First-principles data

CsK$_5$I$_6$ [C2/m]
functional: r2SCAN+rVV10
K–I nearest-neighbor distance: 3.42 angstrom
Cs–I nearest-neighbor distance: 3.71 angstrom

KPaO$_2$Se [P4mm]
functional: HSE06 hybrid DFT
theoretical min. direct gap: 3.30 eV
bandgap calculated with spin–orbit coupling (SOC): 2.58 eV
theoretical smallest direct gap including spin–orbit coupling (SOC): 3.08 eV